DFT results

HSE06 predicts that ZrSn3S7Se (R3m) (in the TiSn3S7Se lattice) has a calculated electronic band gap of 1.35 eV.

r2SCAN predicts that Ge2Sn (Imm2) has a calculated electronic band gap of 0.00 eV.